We ran a collision-limit estimate on r²SCAN-D4//PBE0-D3(BJ) on the gas-phase reaction CoCp(C2Me2)(CO) → CoCp(C2Me2) + CO (C2Me2: 2-butyne) (remark: not checked against measurements; a ground state's spin is unsure) and found that its log10 k∞ (s⁻¹), upper bound, 200 °C is 3.2, its log10 k∞ (s⁻¹), upper bound, 300 °C is 5.9 and its log10 k∞ (s⁻¹), upper bound, 400 °C is 7.8.
When HF-induced Si–N scission of Si(NHSiH3)(OSiH3)(OH)-NHSiH3 (SiON cluster model) in water (microsolvated by 3 extra waters, 1 mol/L etchant, associative route, not the most favorable path found) is calculated with LC-ωPBE-D3(BJ)/SMD//B3LYP-D4 (remark: this method missed its lab check; ωB97M-V's Si-N barriers are far below those from measured etch rates), the free energy of activation ΔG_act (25 °C, max. rise from reactants or any prior minimum) is 54.0 kJ mol⁻¹.